DFT results

Compound & Symmetry & Case & Theory & Remark & Result \\
\hline
Ba2BiTaO6 & R-3 & Ag substituting for Bi, 1 in 4 & r2SCAN+D3(BJ)-ATM & doubtful: the moment doesn't fit the electron count, so bands are partly filled on this k-mesh & net spin magnetisation per cell 1.407 μB; maximum local spin moment 0.474 μB \\
YAlCO & No. 186 & neutral C-site vacancy (V_C), 32-site supercell & r2SCAN+D3(BJ)-ATM & doubtful & net spin magnetisation per cell 0.125 μB; maximum local spin moment 0.013 μB \\
Ga2S2Te & I41md & Ti substituting for Ga, 1 in 12 & r2SCAN meta-GGA & - & net spin magnetisation per cell 1 μB; maximum local spin moment 0.810 μB \\
Ga8N7P & No. 8 & neutral Ga-site vacancy (V_Ga) (site 3 of 6), 32-site supercell & r2SCAN+D3(BJ) & doubtful & net spin magnetisation per cell 0.000 μB; maximum local spin moment 0.000 μB \\
cassiterite (SnO2) & - & Sn-site Mn (Mn_Sn), sublattice concentration 1/8 & r2SCAN+rVV10 & - & net spin magnetisation per cell 3 μB; maximum local spin moment 2.696 μB \\
Rb2CuAuCl2Br4 & No. 139 & Br-site Te (Te_Br), sublattice concentration 1/12 & r2SCAN meta-GGA & - & net spin magnetisation per cell 1 μB; maximum local spin moment 0.474 μB \\
cubic double perovskite Sr2AlNbO6 & - & Al-site Zn (Zn_Al), sublattice concentration 1/4 & r2SCAN+D3(BJ) & doubtful & net spin magnetisation per cell 1 μB \\
intermetallic SrCa2LaIr & No. 10 & Ir-site Fe (Fe_Ir), sublattice concentration 1/6 & HSE06 hybrid DFT & doubtful & net spin magnetisation per cell 2.656 μB \\